Calculated properties

According to r2SCAN+rVV10, MoV3C4 (space group Pmm2, no. 25) (remark: doubtful: it includes the strain energy of another functional's geometry) has a formation energy from the elements of 0.09 eV per atom.